formula  symmetry  system  method  remark  result  experimental value
strontium phosphide (SrP$_3$)  C2/m  -  DFT (r2SCAN)  -  volumetric mass density 3.34 g/cm^3; formation energy with respect to competing phases -34 meV/atom; cohesive energy 3.77 eV per atom  -
AlB2-type ZrB$_2$  -  (10$\bar{1}$1) surface plane  DFT (LDA)  -  vacuum work function 4.35 eV  ZrB2 (P6/mmm): work function 3.67 eV (extrapolated to 0 K; increases linearly with temperature, thermionic emission)
CaAu$_6$ intermetallic  C2/c  (111) surface plane  DFT (r2SCAN)  -  vacuum work function 4.81 eV  -
indium hafnium nitride (InHf$_4$N$_3$)  P6$_3$/mmc  (10$\bar{1}$0) surface plane  DFT (r2SCAN)  -  vacuum work function 3.26 eV  -
rhodium bismuth antimonide (Rh$_2$BiSb)  P$\bar{6}$m2  -  r²SCAN+rVV10  -  heat of formation -0.35 eV per atom  -
ZnBeGe2N4  Pc  -  r²SCAN+rVV10  -  calculated band gap 3.06 eV  -
ThFeAl$_4$ intermetallic  Pmma  (101) surface plane  DFT (r2SCAN)  -  surface energy σ 1.59 J m-2  -
MnZr$_8$Si$_7$O$_{32}$  C2  -  PBE0  -  volumetric mass density 5.25 g/cm^3; formation energy with respect to competing phases 94 meV/atom  -
yttrium tungsten boride (Y$_3$WB$_7$)  Cmcm  -  DFT (r2SCAN)  -  net magnetic moment μ 0.00 Bohr magnetons per atom  -
praseodymium gallium telluride (Pr$_2$GaTe)  Cmcm  -  DFT (r2SCAN)  4f moments left out; the magnetic order is undecided  net magnetic moment μ 0.09 Bohr magnetons per atom  -
ordered BeSn$_{0.5}$Si$_{0.5}$As$_2$  I$\bar{4}$  Ge$_\text{As}$  the study of a defect (r²SCAN, against HSE06's band edges)  -  defect formation energy at mid-gap under the most favorable growth conditions 0.77 eV  -
Cu$_8$TlAl$_{27}$As$_{18}$Se$_{18}$  Pm  no spin  r²SCANh  -  volumetric mass density 4.31 g/cm^3  -
strontium silver bismuth antimonide (SrAg$_2$BiSb)  P4/nmm  -  r²SCAN+rVV10  -  shear modulus of elasticity 19 GPa; E 52 GPa  -
calcium thorium nitride (CaThN$_2$)  R$\bar{3}$m  -  DFT (r2SCAN)  -  volume 16.8 Å³ per atom  -
Ti$_2$NbPd intermetallic  Fm$\bar{3}$m  -  DFT (r2SCAN)  the magnetic order is undecided  highest magnetic moment on any atom 0.11 μ_B; magnetization 0.03 T; abs(P(E$_F$)) 15 %; FM stabilisation energy against the most favourable competing order 1 meV per magnetic atom  -
hafnium zirconium nitride (Hf$_5$ZrN$_5$)  C2/m  isolated Cu impurity  DFT (r2SCAN)  -  E$_{sol}$(Cu) 2.50 eV; solution enthalpy ΔH$_{sol}$ of Cu at the solid solubility limit 2.72 eV; Cu solute misfit volume ΔV 12.6 Å^3; change in heat of solution ΔH$_{sol}$ on going from the elemental reference to saturation 0.21 eV  -